| formula | system | functional | remark | result |
|---|---|---|---|---|
| Si$_3$N$_4$(0001) (β phase, NH$_2$: 6.0 nm⁻², NH: 6.0 nm⁻²) | Sn atom (in a molecule with no bond to the surface; bonded to 4 N) of intact adsorbed Sn(NMe2)4, coverage 0.67 × 10¹⁴ cm⁻² | HSE06 ΔSCF on r²SCAN+rVV10 geometries | not checked against measurements | core-level shift ΔE$_B$ of Sn 3d5/2 referenced to Sn bonded to 4 N in isolated TDMASn molecules -0.39 eV |
| gaseous tin tetraiodide (SnI4) | Sn atom (bonded to 4 I), in the isolated-molecule limit | all-electron r²SCAN ΔSCF on r²SCAN+rVV10 geometries | - | core-level Sn 3d5/2 binding-energy shift (relative to Sn bonded to 4 C in gaseous SnMe4) 2.57 eV |
| (2×2)-O_fcc/Ir(111) at θ_O = 0.25 | Sn atom (in ClSn; bonded to Cl, and to 3 Ir of the surface) of reacted SnCl4 (split into ClSn (on Ir) and 3 × Cl (on Ir)), coverage 0.98 × 10¹⁴ cm⁻² | RPBE ΔSCF on r²SCAN+rVV10 geometries | not checked against measurements; other products may be lower | work-function-corrected Sn 3d5/2 binding energy shift vs. Sn with 4 bonded Cl neighbours in SnCl$_4$ vapour (Φ of the adsorbate-free surface added) -3.65 eV |
| fluorinated monoclinic HfO2(-111), with 18.3 F per nm² | Sn atom (bonded to 4 N) of intact adsorbed Sn(NMe2)4, coverage 0.76 per nm² | r²SCAN ΔSCF on r²SCAN+rVV10 geometries | not checked against measurements; the surface is metastable, as it has a lower form; a bond of the surface opens | core-level shift ΔE$_B$ of Sn 3d5/2 referenced to Sn bonded to 4 N in isolated TDMASn molecules 2.66 eV; initial-state part of the Sn 3d5/2 shift (relative to Sn bonded to 4 N in gaseous Sn(NMe2)4) 3.55 eV; final-state (screening) part of the Sn 3d5/2 shift (relative to Sn bonded to 4 N in gaseous Sn(NMe2)4) -0.89 eV |